First-principles data

With r2SCAN+rVV10, we obtain for La2BiN (P4/nmm) a ρλ figure of merit along the worst transport axis of 371 ×10⁻¹⁶ Ω m².